Crystal  Symmetry  Method  Shear modulus G [GPa]  Elastic modulus (E) [GPa]
monoclinic Sn3AlLa3  C2/m  r²SCAN  29  76